First-principles data

transition-state theory on r2SCAN+rVV10 gives the reaction [C2H5O]* + HfCl4 → Cl* + [C2H5O]HfCl3 at a full inhibitor layer of ethanol (bound by EtOH → C2H5O* + ½ H2; 6.7 per nm²), less one molecule per cell, on bare W(110) (1.48 nm² cell, gas at 10 Pa) (remark: not checked against measurements; from a constrained structure, not a true saddle; the reference layer relaxed to a lower form; the separated products may be too high; the top may be a constrained point on the way into the layer; with estimated vibrations) a log10 of the net rate per site in s⁻¹, ignoring competing reactions (150 °C) of -8.9, a log10 of the net rate per site in s⁻¹, ignoring competing reactions (250 °C) of -7.4 and a log10 of the net rate per site in s⁻¹, ignoring competing reactions (350 °C) of -6.3.
r2SCAN-D4//ωB97X-D3(BJ) gives dissociative electron ionisation of isolated InF₃(C₂H₄) (products: InF₃, C₂H₄⁺, 2 e⁻) (remark: not checked against measurements) a thermochemical threshold energy at 0 K of 10.97 eV.
ωB97M-V//ωB97X-D3(BJ) predicts that the dissociation of gaseous Rh(O₂CH)₃ into Rh(O₂CH)₂ and O₂CH (remark: not checked against measurements) has a bond dissociation energy at 0 K of 2.95 eV.
r2SCAN+rVV10//rev-vdW-DF2 gives CO2 adsorbed on Ir(211) (remark: the same calculation in rev-vdW-DF2 missed its lab check) an adsorption energy (negative if bound) of -0.79 eV and a formation energy (against H2O(g), CH4(g) and H2(g)) of 1.53 eV.
B3LYP-D4/C-PCM with no outer waters predicts that aqueous [Au(NH3)(H2O)3]³⁺ (square planar, singlet) has a bond length from Au to ammonia of 2.009 Å, a shortest bond length from Au to water of 2.012 Å and a longest bond length from Au to water of 2.045 Å.
CCSD(T)//ωB97X-D3(BJ) predicts that the splitting of a free MnCl₃ molecule into neutral MnCl₂ and Cl fragments (remark: not checked against measurements) has a bond dissociation energy at 0 K of 1.51 eV.
scalar-relativistic r2SCAN gives a pair of neutral Ne and Rh atoms in vacuum (classical trajectories on the repulsive branch of the lowest potential curve found, Ne impinging on stationary Rh, laboratory impact energy) (remark: not checked against measurements) a nuclear stopping cross section (at 120 eV) of 103 eV Å², a nuclear stopping cross section (at 359 eV) of 181 eV Å², a nuclear stopping cross section (at 1196 eV) of 304 eV Å² and a nuclear stopping cross section (at 3588 eV) of 429 eV Å².
GGA-PBEsol gives a single titanium adatom on a bare AlN(10-10) surface (remark: the same calculation in r2SCAN+rVV10 missed its lab check on barriers; the adatom is metastable, as it's lower once it enters or rearranges the surface; assumes that the spin changes freely along the path) a hopping diffusion barrier in the easiest direction of 0.969 eV and a hopping diffusion barrier in the second easiest direction of 2.856 eV.
r²SCAN gives S substituting for Mo at the coincidence interface of tetragonal MoSi2(110) with bcc Ta(110) (substituting on the most compressed Mo site, one solute atom per 1.06 nm², matched at 3:7 surface cells, rotated by 24.7°, Ta strained by 1.4% and -3.1%) (remark: not checked against measurements; an idealized interface, with no sites tried inside the Ta) a segregation energy from a substitutional site in bulk MoSi2 (negative if bound) of -0.45 eV.
r²SCAN predicts that an O atom (bonded to 1 In, 1 Ga and 2 Zn at 1.86 to 2.20 Å) in a-InGaZnO (In:Ga:Zn = 1:4:1) (pristine, quenched model 2) (remark: such values missed their lab check; a learned potential made the glass) has a quadrupole coupling C_Q of ¹⁷O of -3.05 MHz and a field-gradient asymmetry η of 0.39.
DD-PBE0 gives nitrogen incorporated in place of oxygen in an amorphous oxide of In, Ga and Zn in the atomic ratio 3:1:1 (fourfold oxygen site, bonds of 1.96, 2.06 and 2.14 Å to Zn and 2.08 Å to In before defect formation) (remark: a learned potential made the glass; not checked against measurements, and a related check on crystals missed; one site in one model) a reaction energy of filling the O vacancy (negative if favourable) (from ½N2, charge 0 when empty and -1 when filled, Fermi level at the conduction band minimum) of 0.95 eV and a reaction energy of filling the O vacancy (negative if favourable) (from ½N2, charge +2 when empty and -1 when filled, Fermi level at the conduction band minimum) of 0.38 eV.
B3LYP-D4/C-PCM gives the intermediate in the aqueous oxidation of the Ge-Si bond of Ge(SiH3)(OH)2-SiH3 (a cluster model of SiGe) by H2SO5 (3 further explicit waters, etchant at 1 mol/L, its parts already together, multistep oxidation; at this point: adduct) a Ge-Si distance (bond to the leaving group) of 2.399 Å.
rev-vdW-DF2//r2SCAN+rVV10 gives the reaction Si-H* + AlCl3 → Si-AlCl2* + HCl (ligand exchange on a hydrogen-ended surface) on Si(100)-(2×1) with H-Si-Si-H surface dimers (lateral cell area of 1.18 nm²) (remark: not checked against measurements) an activation barrier (from the adsorbed state) of 1.41 eV, a transition-state energy (relative to the separated reactants) of 0.73 eV, a reverse barrier (from the adsorbed products) of 0.38 eV and an overall barrier (largest rise from any state to a later one, desorption included) of 1.52 eV.
DD-PBE0 on HSE06 geometries gives the (V(O)–Si(Al)) defect complex in alpha-aluminum(III) oxide (R-3c) (charge 0, spin 1/2, about C1 symmetry, nucleus: Al with 5 O at 1.87 to 2.05 Å, 3.11 Å from the atom with the most spin) (remark: this charge is never the stable one; the isotropic part lacks core polarization) an isotropic ²⁷Al hyperfine coupling a of 496 MHz and an axial ²⁷Al hyperfine coupling b (A∥ = a + 2b) of 19.5 MHz.
harmonic transition-state theory on rev-vdW-DF2 predicts that the reaction NH3* + Cl* → NH2* + HCl* on Si-terminated HfSi(210) (axes b < c < a) (remark: this method missed its lab check on barriers; freeing the products takes more than this barrier; a reactant or product has no intact minimum) has a log10 of the forward rate constant in s⁻¹ (200 °C, per site at unit coverages) of -6.6, a log10 of the forward rate constant in s⁻¹ (300 °C, per site at unit coverages) of -3.1 and a log10 of the forward rate constant in s⁻¹ (400 °C, per site at unit coverages) of -0.6.
transition-state theory on rev-vdW-DF2//r2SCAN+rVV10 predicts that the reaction O-[C4H12NSi]* + AlMe3 → O-AlMe2* + [C4H12NSi]Me (AlMe3 = trimethylaluminium) at a full inhibitor layer of bis(dimethylamino)dimethylsilane (bound by SiMe2(NMe2)2 + H* → SiC4H12N* + C2H7N; 2.1 per nm²) on a-SiO₂ with a surface OH coverage of 4.1 per nm² (1.45 nm² surface unit cell, gas-phase pressure of 10 Pa) (remark: not checked against measurements; one patch of a glass that a learned potential made; other bonds change too; the slab has a lower form; with estimated vibrations) has a log10 of the net rate per site in s⁻¹, ignoring competing reactions (150 °C) of -11.0, a log10 of the net rate per site in s⁻¹, ignoring competing reactions (250 °C) of -9.2 and a log10 of the net rate per site in s⁻¹, ignoring competing reactions (350 °C) of -8.0.
ωB97M-V//ωB97X-D3(BJ) gives gas-phase negative ion formation via e⁻ + MoH₂Cl₃ → MoHCl₃⁻ + H (remark: not checked against measurements) a thermochemical threshold energy at 0 K of -0.70 eV.
rev-vdW-DF2 predicts that the (111) face of copper with one hydrogen atom incorporated substitutionally in its first atomic layer (H sits at the side of the vacancy, whose formation is included) (remark: this method missed its lab check on pure metals; metastable, as the impurity lies lower away from the site) has a substitution energy (H taken from gaseous ½ H2, Cu returned to solid Cu) of 1.00 eV and a segregation energy (from the like site 4.1 Å deep, negative if this site is favored) of -0.29 eV.
RPBE//rev-vdW-DF2 gives the surface reaction SiH₂N(C(CH₃)(NCH₃))(CH₃)(ads) → SiHN(C(CH₃)(NCH₃))(CH₃)(ads) + H(ads) on CoSi(100) (Co/Si termination) (remark: not checked against measurements) a reaction energy (each species adsorbed separately) of 0.34 eV.
r²SCAN gives wurtzite ZnO doped with 50% Mg on the cation sites ((0001) film, in-plane biaxial strain -2%, a single quasi-random Zn₂₄Mg₂₄O₄₈ configuration) (remark: the same calculation in r2SCAN+rVV10 missed its lab check) an optical permittivity perpendicular to c of 3.36 and an optical permittivity along c of 3.46.
rev-vdW-DF2 gives substitutional Sb on the S site in freestanding 2H-MoS₂ monolayer (remark: not checked against measurements) a formation energy when neutral (from solid Sb and α-S) of 2.43 eV.
HSE predicts that a Zr(B) center in boron nitride (BN) (F-43m) (defect charge of +1) (remark: from a small supercell, whose images affect the defect strongly) has a distance from Zr to N (the 4 nearest N) of 1.90 Å and a stretching force constant between Zr and N (the 4 nearest N) of 30.1 eV/Å².
rev-vdW-DF2//r2SCAN+rVV10 predicts that the reaction [C4H10O3P]* + Mo(cht)(CO)3 → [C4H10O3P]Mo(cht)(CO)2* + CO (Mo(cht)(CO)3 = tricarbonyl(cycloheptatriene)molybdenum) at a full inhibitor layer of butylphosphonic acid (bound by BuPO3H2 → PC4H10O3* + ½ H2; 5.6 per nm²), less one molecule per cell, on clean TiN(100) (slab cell with a surface area of 1.78 nm²) (remark: not checked against measurements; a spectator ligand has slipped on or left its metal) has a reaction energy (from the separated reactants to the adsorbed products) of 2.97 eV and a reaction energy (from the separated reactants to the separated products) of 3.01 eV.
dielectric-dependent range-separated hybrid r2SCAN predicts that Si substitutional at the S site of freestanding single-layer 1T-SnS₂ (remark: such values missed their lab check) has a transition level above valence band (-1/-2) of 3.39 eV, a transition level below conduction band (-1/-2) of 0.20 eV and a transition level relative to the vacuum level (-1/-2) of -4.64 eV.
r2SCAN+rVV10 gives an O atom (bonded to C, and to Hf of the surface; accepting an H bond from O) of intact adsorbed hexafluoroacetylacetone (enol) on amorphous HfO₂ surface at a coverage of 6.7 OH per nm² (coverage 0.84 × 10¹⁴ cm⁻²) (remark: one small patch, and a learned potential made the glass; at best metastable, as a reacted form is lower; a bond of the surface opens) a bond length O-C of 1.31 Å, a bond length O-Hf (to the surface) of 2.17 Å, a hydrogen-bond length from H to its acceptor (accepted from O) of 1.78 Å and a height above the adsorbate-free surface's top heavy atom of -1.1 Å.
r²SCAN predicts that HfO₂ in the tetragonal P42/nmc structure with Fe replacing 6.25% of the cations, charge-balanced by vacancies on 1.56% of the O sites (stress-free, Hf₃₀Fe₂O₆₃ SQS supercell, one configuration) (remark: the same calculation in r2SCAN+rVV10 missed its lab check; the tetragonal cell is distorted, and is tetragonal only on average) has an energy relative to the polar Pca21 phase of 31.4 meV per formula unit.
r2SCAN-D4//ωB97X-D3(BJ) gives the gas-phase dissociative ionization e⁻ + Te2 → Te⁺ + Te + 2 e⁻ (parent molecule: ditellurium) (remark: not checked against measurements) a thermochemical threshold energy at 0 K of 11.63 eV.
rev-vdW-DF2 predicts that the reaction CH2C(CH)CH2* → CH2CCH2* + CH* on Al/Ir-terminated IrAl(110) (remark: this method missed its lab check) has an activation barrier from the adsorbed reactant of 0.63 eV.
r2SCAN+rVV10 gives wurtzite ZnO doped with 25% Cd on the cation sites (stress-free, Zn₃₆Cd₁₂O₄₈ SQS supercell, one configuration) (remark: not checked against measurements) a lattice constant a of 3.319 Å and a lattice constant c of 5.303 Å.
r2SCAN+rVV10 gives Hf(OEt)4 adsorbed on 4H-SiC(0001), with one OH on each top Si atom (0.56 intact molecules per nm²) (remark: not checked against measurements; an idealized termination; counts from the monomer, though the vapour can be largely dimers; at best metastable, as a reacted form is lower in r2SCAN+rVV10) an adsorption energy (negative if bound) of -1.39 eV.
B2GP-PLYP-D3(BJ)//ωB97X-D3(BJ) predicts that the gas-phase ion-pair formation e⁻ + Ir(hfac)(C2H4)2 → Ir(hfac)(C2H4)⁻ + C2H4⁺ + e⁻ (hfac: hexafluoroacetylacetonato) (remark: not checked against measurements) has a thermochemical threshold energy at 0 K of 10.74 eV.
r2SCAN-D4//ωB97X-D3(BJ) predicts that dissociative ionization of gaseous TeHI into TeI + H⁺ + 2 e⁻ by electron impact (remark: not checked against measurements) has a thermochemical threshold energy at 0 K of 16.04 eV.